With r2SCAN+U, we obtain for CoSnTeO6 (space group P-31c) a m_e* (∥ ab) of 0.30 m0 and a c-axis electron effective mass of 0.35 m0.